Calculated properties

With r2SCAN+rVV10, we obtain for C6H4PbS2 (No. 14) an effective hole mass 4° away from the [10−1] direction of 0.76 m_0, a hole effective mass along b of 1.1 m_0 and an effective mass of holes at 26° to the bc-plane normal of 3.2 m_0.

With r2SCAN+U, we obtain for Mn8O13F3 (No. 6) a hole effective mass along b of 0.81 m_0 and a hole effective mass along a of 13 m_0.

Calculations on Cs2TaI4Cl2 (No. 12) with r2SCAN+rVV10 yield a hole effective mass along b of 3.5 m_0, an effective hole mass 15° away from the [101] direction of 5.7 m_0 and an effective hole mass 23° away from the [10−1] direction of 33 m_0.

Calculations on RbCdP (No. 187) with r2SCAN+rVV10 yield an ab-plane hole mass of 0.29 m_0 and a c-axis hole effective mass of 8.1 m_0.

With DFT (r2SCAN), we obtain for RbInCr2O8 (No. 12) a hole effective mass along b of 1.9 m_0, an effective hole mass 10° away from the [10−1] direction of 7.0 m_0 and an effective hole mass 14° away from the [101] direction of 19 m_0.

With r2SCAN+U, we obtain for SrCo2Fe(PO4)3 (No. 74) a c-axis hole effective mass of 2.1 m_0 and a hole effective mass along a of 5.0 m_0.

Calculations on PbTa2V2O11 (No. 166) with DFT (r2SCAN) yield an ab-plane hole mass of 1.6 m_0.

With DFT (r2SCAN), we obtain for Li6OsN4 (P42/nmc) an ab-plane hole mass of 6.5 m_0 and a c-axis hole effective mass of 10 m_0.

With r2SCAN+rVV10, we obtain for CrGeS3 (R-3) an ab-plane hole mass of 8.3 m_0 and a c-axis hole effective mass of 6.3 m_0.

Calculations on Mo2(PO4)3 (No. 2) with r2SCAN+U yield an effective mass of holes at 7° to the ac-plane normal of 28 m_0.

Calculations on Sn2SiS4 (No. 8) with r2SCAN+rVV10 yield a hole effective mass along b of 0.37 m_0, an effective hole mass along a direction 8° from the a axis of 0.51 m_0 and a mh* (8° from c*) of 1.6 m_0.

With r2SCAN+rVV10, we obtain for TbYH2I4 (No. 187) an ab-plane hole mass of 1.3 m_0 and a c-axis hole effective mass of 0.76 m_0.

With DFT (r2SCAN), we obtain for Li3TeS3Br (No. 160) an ab-plane hole mass of 2.9 m_0 and a c-axis hole effective mass of 0.52 m_0.

Calculations on NaBaCr2F9 (P21/c) with r2SCAN+U yield a hole mass 5° off the c-axis of 15 m_0.

Calculations on Ca3Cd3CoO8 (No. 166) with r2SCAN+U yield an ab-plane hole mass of 1.3 m_0 and a c-axis hole effective mass of 1.7 m_0.

With r2SCAN+rVV10, we obtain for C15H17N5S2 (No. 2) an effective hole mass along a direction 15° from the a axis of 5.8 m_0 and an effective hole mass 13° away from the [1−10] direction of 20 m_0.

Calculations on Th2CCl3 (No. 12) with r2SCAN+rVV10 yield a hole effective mass along b of 0.81 m_0.

Calculations on Na2CeUSe4 (No. 10) with r2SCAN+rVV10 yield a hole effective mass along a of 2.8 m_0 and a hole effective mass along b of 5.6 m_0.

With DFT (r2SCAN), we obtain for brianite (Na2CaMg(PO4)2) a hole effective mass perpendicular to the bc plane of 9.4 m_0, a hole effective mass along b of 19 m_0 and a c-axis hole effective mass of 49 m_0.

Calculations on Li2FeGaO4 (No. 10) with r2SCAN+U yield a hole effective mass along b of 0.70 m_0.

With r2SCAN+U, we obtain for V3O(PO4)3 (P21/m) a hole effective mass along b of 9.2 m_0.

Calculations on C7H8BrNO (No. 2) with r2SCAN+rVV10 yield a hole effective mass mh* at 10° from [010] of 8.3 m_0.

With r2SCAN+rVV10, we obtain for Rb6PbCl8 (R-3) an ab-plane hole mass of 15 m_0.

With r2SCAN+rVV10, we obtain for CsBiIn2Br6 (R3) an ab-plane hole mass of 0.64 m_0 and a c-axis hole effective mass of 1.2 m_0.